Calculated properties

compound & space group & case & method & remark & result & experiment \\
\hline
30 nm of Ge with 4×10²⁰ cm⁻³ P on 1×10¹⁷ cm⁻³ Ga, after 10 s at 800 °C & - & - & r²SCAN solubilities by mass action, with pair-diffusion equations & - & active doping level at the surface 7.37 10¹⁹ cm⁻³ & - \\
SrBi2O6 & #162 & (0001) surface & band alignment in G0W0 (on r²SCAN's bands) & - & E_vac − E_VBM at the G0W0 level 6.73 eV; E_vac − E_CBM (G0W0, most stable face) 3.60 eV & - \\
ErYRh2 & Fm-3m & - & r2SCAN meta-GGA & 4f moments left out & net spin moment 0.00 Bohr magnetons per atom & - \\
Cu2CdI4 & C2/m & (10-1) surface & optB86b-vdW & - & γ_surf 0.20 J/m² & - \\
Rb2Mg3O4 & #72 & - & r2SCAN meta-GGA & - & calculated minimum direct band gap 3.83 eV & - \\
BaGe2 & P6/mmm & (100) surface & r²SCAN+rVV10 & - & γ_surf 0.53 J/m² & - \\
BSe & R3m & - & r²SCAN+D4 & - & ρ 4.56 g/cc & - \\
cation-initiated Mg2Cd2Se3Te-on-In2PAs heterostructure containing As–Cd atom pairs, with the substrate under −0.6% strain & - & - & HSE06 with PBE spin-orbit shift and PBE potential alignment & positive if it keeps its carrier in the second material & VB offset 1.06 eV; conduction band offset (CBO) 0.136 eV & - \\
Tl2TaOF5 & #8 & - & HSE06 hybrid DFT & - & calculated minimum direct band gap 5.66 eV & - \\
ZrN on 2.3 nm HfO2 and 0.7 nm SiO2, cap plane with 2 Al, oxygen plane with 3 vacant, contact plane with 4 vacant, second plane with 2 O & - & - & LDA & - & Vth 0.315 V; sheet carrier concentration in the channel 5.25 10¹²/cm²; effective work function 4.53 eV; work of separation (WoS) 6.89 J/m² & - \\
C15 LaRh2 & #227 & - & GGA-PBE & - & net spin moment 0.00 Bohr magnetons per atom & - \\
4H-SiC crystal grown in hydrogen (10^−1 bar, 2200 °C, anion share 1) with Al incorporated at 10^20.5 cm⁻³ and then heat-treated at 1200 °C & - & - & HSE06 with charged-cell correction & hydrogen from H2 or its compound with the anion, whichever gives it the lower chemical potential & acceptor level EA 0.213 eV & - \\
silicon-doped BAs with a dopant concentration of 10^18.9 cm⁻³, annealed at 600 °C after growth at 825 °C, an anion share of 0 and a hydrogen partial pressure of 10^0 bar & - & - & HSE06 (33% exact exchange in cubic BN) defect energies in mass action & - & log10 of the free hole concentration p in cm⁻³ 18.86; log₁₀(compensating charge density/cm⁻³) 17.54; μ − μ_sat 0.180 eV & - \\
SrNi2B2C & I4/mmm & - & r2SCAN meta-GGA & - & ρ 5.72 g/cc; cohesive energy 5.46 eV per atom; N(EF) 0.32 per eV per atom & - \\
Mn4Cu3As4 & I-42m & - & r2SCAN meta-GGA & - & cell volume per atom 15.8 Å^3/atom & - \\
Ca2PdF6 & Cmce & - & HSE06 hybrid DFT & - & calculated band gap 3.79 eV & - \\
KNi2Ge2 & #139 & - & r²SCAN+rVV10 & - & heat of formation -0.16 eV per atom & - \\
cubic antiperovskite trisodium oxybromide & - & - & r2SCAN meta-GGA & - & heat of formation -1.56 eV per atom & - \\
TlPb2O2Br & #129 & (0 0 1) surface & r²SCAN+rVV10 & - & semilocal ionization energy 3.49 eV; semi-local DFT electron affinity (EA) 2.43 eV & - \\
LaZrOs4 & #186 & - & GGA-PBE & - & calculated band gap 0.00 eV & - \\
KNa2RhH4 & I4/m & element: Na, temperature: 600, vacancies: 2 & PET-MAD corrected by r²SCAN, by classical dynamics & an upper limit & log10 Na self-diffusivity (or upper limit) in MD simulations with a DFT-corrected force field at T = 600 K and 2% Na-site vacancy concentration -7.22 cm²/s; log σ_ion (or upper bound) for Na at T = 600 K and 2% Na-site vacancy concentration -2.52 log₁₀ of S/cm & - \\
ThTeF2 & #59 & - & an optimally tuned hybrid with spin-orbit coupling & - & calculated band gap 2.16 eV & - \\
NaLa & #164 & - & BEEF-vdW & - & heat of formation 0.04 eV per atom & - \\
fluorite-type titanium dihydride & - & no spin & r²SCAN+rVV10 & - & ρ 3.90 g/cc; cohesive energy 3.76 eV per atom; N(EF) 0.651 per eV per atom & TiH2 (fcc, Fm-3m): density = 3.752 g/cm³; TiH2 (phase not stated): cohesive energy = 3.59 eV per atom \\